Calculated properties

[CCSD(T)//ωB97X-D3(BJ)] the gas-phase dissociative ionization e⁻ + OtBu → Me2CO⁺ + CH3 + 2 e⁻, parent molecule: tert-butoxyl radical (remark: not checked against measurements): minimum energy thermochemically required for the reaction at 0 K = 9.74 eV
[PBE0-D3(BJ)//ωB97X-D3(BJ)] the gas-phase dissociative ionization e⁻ + InMe2(tBu) → InMe(tBu)⁺ + CH3 + 2 e⁻ (remark: not checked against measurements): minimum energy thermochemically required for the reaction at 0 K = 8.16 eV
[rev-vdW-DF2 on r²SCAN+rVV10 geometries] one Sn atom on free-standing monolayer 1H-WS2 with one S vacancy in the upper face (remark: not checked against measurements; assumes that the spin changes freely): out-of-plane diffusion barrier across the sheet from the top side, from the landing site = 8.05 eV, crossing barrier from the lower face to the upper face, with the landed adatom as initial state = 6.20 eV
[r²SCAN+rVV10//rev-vdW-DF2] the reaction CH2CCH2* → CH2C* + CH2* on Ni-terminated δ-Ni2Si(100) (axes b < a < c) (remark: not checked against measurements): ΔE_rxn (species adsorbed separately) = 0.27 eV
[HSE06] Si0.75Ge0.25(001)/SiO2 heterostructure with the Si0.75Ge0.25 epitaxially strained to Si, O atom (bonded to 1 H at 1.00 Å and 2 Si at 1.82 to 1.83 Å; bonded to the added H; at the interface) at interstitial H (charge +1; 1.0 Å into the amorphous SiO2 from the interface) in a stack (remark: one small model of the interface; the alloy is an ordered stand-in): IAO partial charge on O in the ground state = -0.74 e
[r2SCAN] InGaZnO4 in a low-density amorphous state at 5.53 g/cm³, O atom (bonded to 1 Ga and 2 Zn; 2.66 Å from the defect) at interstitial H (charge -1; as H on metal; nearest metals Zn at 1.6 Å, Zn at 1.7 Å, In at 3.2 Å, In at 3.4 Å and Zn at 3.4 Å) (remark: not checked against measurements; a learned potential made the glass; usually not the lowest form at this charge; without the cell's charged background, about 0.2 eV higher per unit of positive charge; with the core hole its sign may differ): O 1s XPS binding energy shift (initial-state approximation) referenced to the mean of all O sites in the defect-free film = -0.59 eV, O 1s BE shift (initial state only, same atom, defective minus pristine) = -0.23 eV
[r2SCAN] bixbyite In2O3, N interstitial, charge 0, C1 symmetry, local vibrational mode: the highest of 3, mainly a stretch of O-N (remark: its lab check passed, but had no case like this): ν_harm = 1158 cm⁻¹, harmonic frequency ω with nitrogen-15 substituted for the defect's nitrogen-14 atom = 1139 cm⁻¹, harmonic vibrational frequency with ¹⁸O substituted for ¹⁶O at an O site 1.35 Å from the defect N atom = 1126 cm⁻¹
[r²SCAN+rVV10] Pt(MeCp)Me3 adsorbed on bare InP(110), not dissociated, surface concentration 0.68E14 cm-2 (remark: this method missed its lab check; partly dissociated, with a bond stretched by over 18%): adsorbate binding energy Eb (more negative = stronger binding) = -1.30 eV